{"compound": "BaNiF6", "space_group": "R-3m", "system": "+1.5% biaxial strain in the (0001) plane", "method": "GGA-PBEsol", "remark": "doubtful", "directionally averaged hole effective mass (harmonic mean) [mₑ]": 5.366}
{"compound": "TeAsBr", "space_group": "C2/m, #12", "method": "PET-OMat-S+D3(BJ) (machine-learned potential)", "cell volume per atom [A^3/atom]": 28.1}
{"compound": "TaCoAg", "space_group": "Cmcm", "system": "+1.6% uniaxial strain along [010]", "method": "PET-MAD-S 1.6 (machine-learned potential)", "cell volume per atom [A^3/atom]": 15.1}
{"compound": "MgIn2CdCl6", "space_group": "R3, #146", "method": "PET-OMAD-S (machine-learned potential)", "remark": "without LO-TO splitting", "maximum zone-center phonon frequency (no LO-TO splitting) [cm⁻¹]": 284}